Y₄Te₃Se₂S₂ (C2, monoclinic); WC (remark: doubtful: it includes the strain energy of another functional's geometry); energy of mixing ΔE_mix (reference states: Y₄Te₃S₄ and Y₄Te₃Se₄, both in space group C2/m): 13.09 meV atom⁻¹
KBaBi (F-43m); RPA@r2SCAN; heat of formation: -0.83 eV per atom
Ta5Mo2 (I4/mmm); PET-OMAD-S (machine-learned potential); C44: 39.29 GPa; Poisson's ratio from the Hill-averaged bulk and shear moduli: 0.394; polycrystalline longitudinal sound velocity: 4.070 km/s; transverse wave speed cT in a polycrystalline solid: 1.700 km/s; elastic Debye temperature θD: 223.2 K
KC₂O₂ (C2/m, monoclinic); GGA-PBEsol; mean distance d_avg of the 6 nearest atoms from the K site: 2.748 angstrom
Pb₂CuAs₃ (Cc, monoclinic), +3% biaxial strain in the (010) plane; r²SCAN; volume per atom: 28.4 Å3/atom
Mo₂VP₃ (R32, rhombohedral); r²SCAN; mass density: 6.605 g cm⁻³; average nearest-neighbor distance ⟨dNN⟩: 2.423 angstrom; a: 5.549 angstrom; c-axis lattice parameter: 9.498 angstrom; mean interatomic distance between molybdenum and its 6 nearest neighbouring atoms: 2.442 angstrom; mean interatomic distance between vanadium and its 6 nearest neighbouring atoms: 2.421 angstrom
ordered Mg₀.₅Hg₀.₅Te (P-4m2, tetragonal); HSE; volume per atom: 34.5 Å3/atom
Ga3B4P7 (I-4m2); GGA-PBEsol; volume per atom: 14.9 Å3/atom